DFT results

amorphous In-Ga-Zn-O (In:Ga:Zn = 2:1:2), Zn atom (bonded to 5 O; 3.43 Å from the defect) at an O vacancy holding one H (charge -1; as H on metal; the missing O was bonded to 1 Ga and 3 Zn; nearest metals Zn at 1.7 Å, Ga at 2.1 Å, Zn at 2.5 Å, Zn at 2.8 Å and In at 2.8 Å)
functional: LAK on r²SCAN geometries
remark: such values missed their lab check; a learned potential made the glass; it may ionize in a larger cell; metals trap two of the electrons, and in HSE06 such forms are almost never as stable as charge +1
quadrupole coupling C_Q of ⁶⁷Zn: 9.8 MHz

Ga-Zn-O in the amorphous phase (Ga:Zn at. ratio 2:1), Zn atom (bonded to 4 O at 1.86 to 2.04 Å), quenched sample no. 6, free of defects
functional: LAK on r²SCAN geometries
remark: such values missed their lab check; a learned potential made the glass
quadrupole coupling C_Q of ⁶⁷Zn: 23.6 MHz

amorphous In-Ga-Zn-O (In:Ga:Zn = 3:2:1), Zn atom (bonded to 4 O and 1 H; to 5 O without the defect; 2.24 Å from the defect) at an O vacancy with one H 2.0 Å away (charge -1; as H on metal; the missing O was bonded to 3 In and 1 Ga; the metals nearest to the vacant site are Ga at 1.8 Å, In at 1.8 Å, In at 2.2 Å, In at 2.4 Å and Ga at 3.8 Å)
functional: HSE06 on r²SCAN geometries
remark: such values missed their lab check; a learned potential made the glass; it may ionize in a larger cell; metals trap two of the electrons, and in HSE06 such forms are almost never as stable as charge +1
quadrupole coupling C_Q of ⁶⁷Zn: -25.8 MHz

amorphous Ga-Zn oxide (Ga:Zn = 1:2), Zn atom (bonded to 4 O; 3.95 Å from the defect) at an O vacancy holding one H (charge +1; as H on metal; the missing O was bonded to 1 Ga and 2 Zn; nearest metals Ga at 1.8 Å, Zn at 1.9 Å, Zn at 2.6 Å, Zn at 3.4 Å and Ga at 3.4 Å)
functional: LAK on r²SCAN geometries
remark: such values missed their lab check; a learned potential made the glass
quadrupole coupling C_Q of ⁶⁷Zn: 15.8 MHz

amorphous In-Ga-Zn-O (In:Ga:Zn = 1:3:6), Zn atom (with a share of the trapped electrons; neighbours O at 1.99, 2.05 and 2.11 Å; nearest metal Ga at 2.41 Å; 4.47 Å from the defect) at an O vacancy holding one H (charge -1; as H on metal; the missing O was bonded to 1 Ga and 3 Zn; nearest metals Ga at 1.8 Å, Zn at 2.0 Å, Zn at 2.0 Å, Zn at 2.6 Å and In at 3.3 Å)
functional: LAK on r²SCAN geometries
remark: such values missed their lab check; a learned potential made the glass; it may ionize in a larger cell; metals trap two of the electrons, and in HSE06 such forms are almost never as stable as charge +1
quadrupole coupling C_Q of ⁶⁷Zn: 30.6 MHz
field-gradient asymmetry η: 0.41

In-Zn-O in the amorphous phase (In:Zn at. ratio 1:1), Zn atom (bonded to 4 O; 2.85 Å from the defect) at an O vacancy (charge +2; the missing O was bonded to 2 In and 2 Zn; nearest metals Zn at 2.4 Å, In at 2.5 Å, Zn at 2.7 Å, In at 2.8 Å and Zn at 2.9 Å)
functional: r2SCAN
remark: such values missed their lab check; a learned potential made the glass
quadrupole coupling C_Q of ⁶⁷Zn: 20.7 MHz
field-gradient asymmetry η: 0.48

Ga-Zn-O in the amorphous phase (Ga:Zn at. ratio 5:1), Zn atom (bonded to 4 O at 1.96 to 2.00 Å), quenched sample no. 5, free of defects
functional: LAK on r²SCAN geometries
remark: such values missed their lab check; a learned potential made the glass
quadrupole coupling C_Q of ⁶⁷Zn: -8.6 MHz

amorphous Ga-Zn oxide (Ga:Zn = 1:5), Zn atom (bonded to 4 O at 1.88 to 2.06 Å), defect-free, quenched sample 5
functional: LAK on r²SCAN geometries
remark: such values missed their lab check; a learned potential made the glass
quadrupole coupling C_Q of ⁶⁷Zn: 22.8 MHz

low-density a-InGaZnO4 (ρ = 5.53 g/cm³), Zn atom (bonded to 4 O; 3.84 Å from the defect) at interstitial H (charge +1; as a hydroxyl; nearest metals Zn at 2.4 Å, Ga at 2.7 Å, Zn at 2.8 Å, Ga at 2.8 Å and Zn at 2.9 Å)
functional: HSE06 on r²SCAN geometries
remark: such values missed their lab check; a learned potential made the glass; the sign means little, as η is near 1
quadrupole coupling C_Q of ⁶⁷Zn: -37.2 MHz

amorphous In-Ga-Zn oxide (In:Ga:Zn = 2:1:3), Zn atom (bonded to 4 O; 3.21 Å from the defect) at an O vacancy (charge 0; the missing O was bonded to 3 In and 1 Zn; nearest metals In at 2.2 Å, In at 2.3 Å, Zn at 2.4 Å, Zn at 3.2 Å and Zn at 3.2 Å)
functional: LAK on r²SCAN geometries
remark: such values missed their lab check; a learned potential made the glass; it may ionize in a larger cell; includes a lasting rearrangement of the glass; the sign means little, as η is near 1
quadrupole coupling C_Q of ⁶⁷Zn: -13.1 MHz

amorphous In-Ga-Zn oxide (In:Ga:Zn = 2:3:1), Zn atom (bonded to 4 O; 3.90 Å from the defect) at interstitial H (charge -1; as a hydroxyl; nearest metals Zn at 2.4 Å, Ga at 2.6 Å, In at 2.7 Å, In at 2.8 Å and Ga at 3.0 Å)
functional: r2SCAN
remark: such values missed their lab check; a learned potential made the glass; it may ionize in a larger cell; metals trap two of the electrons, and in HSE06 such forms are almost never as stable as charge +1; the sign means little, as η is near 1
quadrupole coupling C_Q of ⁶⁷Zn: 15.3 MHz
field-gradient asymmetry η: 0.98

amorphous In-Ga-Zn-O (In:Ga:Zn = 3:1:1), Zn atom (bonded to 4 O; 2.96 Å from the defect) at interstitial H (charge -1; as H on metal; nearest metals Ga at 1.8 Å, In at 1.9 Å, Zn at 3.0 Å, In at 3.4 Å and In at 3.4 Å)
functional: HSE06 on r²SCAN geometries
remark: such values missed their lab check; a learned potential made the glass; usually not the lowest form at this charge
quadrupole coupling C_Q of ⁶⁷Zn: 18.9 MHz

In-Zn-O in the amorphous phase (In:Zn at. ratio 1:3), Zn atom (bonded to 4 O at 1.99 to 2.10 Å), quenched sample no. 5, free of defects
functional: LAK on r²SCAN geometries
remark: such values missed their lab check; a learned potential made the glass; the sign means little, as η is near 1
quadrupole coupling C_Q of ⁶⁷Zn: -16.2 MHz

amorphous In-Ga-Zn-O (In:Ga:Zn = 4:1:1), Zn atom (bonded to 4 O at 1.97 to 2.10 Å), quenched sample no. 6, free of defects
functional: r²SCAN with semicore states
remark: such values missed their lab check; a learned potential made the glass
quadrupole coupling C_Q of ⁶⁷Zn: 21.0 MHz

amorphous In-Ga-Zn-O (In:Ga:Zn = 1:3:2), Zn atom (bonded to 4 O; to 5 O without the defect; 2.27 Å from the defect) at an O vacancy holding one H (charge +1; as H on metal; the missing O was bonded to 2 Ga and 2 Zn; nearest metals Zn at 1.7 Å, Ga at 1.9 Å, Ga at 2.3 Å, Zn at 2.4 Å and Ga at 3.4 Å)
functional: r2SCAN
remark: such values missed their lab check; a learned potential made the glass
quadrupole coupling C_Q of ⁶⁷Zn: -15.5 MHz
field-gradient asymmetry η: 0.77

amorphous In-Ga-Zn-O (In:Ga:Zn = 5:1:6), Zn atom (bonded to 4 O at 1.96 to 2.12 Å), quenched sample no. 6, free of defects
functional: r²SCAN with semicore states
remark: such values missed their lab check; a learned potential made the glass
quadrupole coupling C_Q of ⁶⁷Zn: 17.5 MHz

In-Zn-O in the amorphous phase (In:Zn at. ratio 1:5), Zn atom (bonded to 4 O; 3.60 Å from the defect) at an O vacancy holding two H (charge 0; as two H on metals; the missing O was bonded to 2 In and 2 Zn; nearest metals Zn at 1.9 Å, In at 2.2 Å, In at 2.5 Å, Zn at 2.7 Å and Zn at 3.6 Å)
functional: r2SCAN
remark: such values missed their lab check; a learned potential made the glass
quadrupole coupling C_Q of ⁶⁷Zn: 13.3 MHz
field-gradient asymmetry η: 0.38

Ga-Zn-O in the amorphous phase (Ga:Zn at. ratio 1:1), Zn atom (bonded to 4 O; to 5 O without the defect; 3.42 Å from the defect) at interstitial H (charge -1; as H on metal; nearest metals Zn at 1.7 Å, Zn at 1.7 Å, Ga at 2.6 Å, Ga at 3.0 Å and Zn at 3.4 Å)
functional: HSE06 on r²SCAN geometries
remark: such values missed their lab check; a learned potential made the glass; the structure isn't a minimum in HSE06; usually not the lowest form at this charge
quadrupole coupling C_Q of ⁶⁷Zn: 26.1 MHz

amorphous In-Ga-Zn-O (In:Ga:Zn = 1:1:2), Zn atom (bonded to 4 O at 1.87 to 2.09 Å), quenched sample no. 7, free of defects
functional: r²SCAN with semicore states
remark: such values missed their lab check; a learned potential made the glass
quadrupole coupling C_Q of ⁶⁷Zn: -23.0 MHz

amorphous In-Zn oxide (In:Zn = 1:2), Zn atom (bonded to 4 O at 1.92 to 2.00 Å) (the higher in coupling of 2 such), defect-free, quenched sample 3
functional: r²SCAN with semicore states
remark: such values missed their lab check; a learned potential made the glass
quadrupole coupling C_Q of ⁶⁷Zn: 13.4 MHz

amorphous In-Ga-Zn-O (In:Ga:Zn = 5:1:3), Zn atom (neighbours O at 1.90, 1.97 and 1.99 Å; H at 1.66 Å; nearest metal Zn at 2.63 Å; 1.66 Å from the defect) at an O vacancy holding one H (charge +1; as H on metal; the missing O was bonded to 2 In and 2 Zn; nearest metals Zn at 1.8 Å, In at 2.2 Å, In at 2.2 Å, Zn at 2.9 Å and Zn at 3.5 Å)
functional: LAK on r²SCAN geometries
remark: such values missed their lab check; a learned potential made the glass
quadrupole coupling C_Q of ⁶⁷Zn: -16.7 MHz
field-gradient asymmetry η: 0.24

In-Zn-O in the amorphous phase (In:Zn at. ratio 2:1), Zn atom (bonded to 4 O; 3.92 Å from the defect) at an O vacancy (charge +2; the missing O was bonded to 4 In and 1 Zn; nearest metals In at 2.3 Å, In at 2.3 Å, Zn at 2.4 Å, In at 2.4 Å and In at 2.5 Å)
functional: r2SCAN
remark: such values missed their lab check; a learned potential made the glass; the sign means little, as η is near 1
quadrupole coupling C_Q of ⁶⁷Zn: -18.5 MHz
field-gradient asymmetry η: 0.91

amorphous In-Ga-Zn-O (In:Ga:Zn = 1:1:4), Zn atom (bonded to 4 O at 1.92 to 1.99 Å), quenched sample no. 6, free of defects
functional: LAK on r²SCAN geometries
remark: such values missed their lab check; a learned potential made the glass
quadrupole coupling C_Q of ⁶⁷Zn: 14.6 MHz